DFT results

[the study of doping limits (r2SCAN, against HSE06's band edges)] La4Ti3O12 (space group R-3): n-type pinning energy below the CBM = 0.24 eV
[the study of doping limits (r2SCAN, against HSE06's band edges)] CdBe2Se3 (space group Fdd2): n-type pinning energy below the CBM = 0.918 eV, p-type doping limit above the VBM = -0.36 eV
[the study of doping limits (r2SCAN, against HSE06's band edges)] Na2BeSiO4 (space group P21/c): n-type pinning energy below the CBM = 0.67 eV, p-type doping limit above the VBM = 0.73 eV
[the study of doping limits (r2SCAN, against HSE06's band edges)] NaCuIn2S4 (space group I-4): n-type pinning energy below the CBM = 0.02 eV, p-type doping limit above the VBM = 0.49 eV
[the study of doping limits (r2SCAN, against HSE06's band edges)] BaSnS3 (space group Pnma): n-type pinning energy below the CBM = -0.22 eV, p-type doping limit above the VBM = 0.38 eV
[the study of doping limits (r2SCAN, against HSE06's band edges)] TlTaS3 (space group Pnma): n-type pinning energy below the CBM = -0.17 eV, p-type doping limit above the VBM = 0.25 eV
[the study of doping limits (r2SCAN, against HSE06's band edges)] Ag2SiTe2S (space group Cmc21): n-type pinning energy below the CBM = 0.80 eV
[the study of doping limits (r2SCAN+rVV10, against HSE06's band edges)] Cs3SnTe3 (space group C2/c): n-type pinning energy below the CBM = -0.274 eV